We ran r²SCAN on BeLi2S4Si [#7] and found that its atomic volume is 17.9 Å^3/atom.
We ran r²SCAN on GeTeZr2 [#194] and found that its atomic volume is 23.7 Å^3/atom.
When TiSn2O4 [P42/mbc] is calculated with r²SCAN0, the atomic volume is 15.1 Å^3/atom.
When LaMgSnH [P4/nmm] is calculated with r²SCAN, the atomic volume is 21.4 Å^3/atom.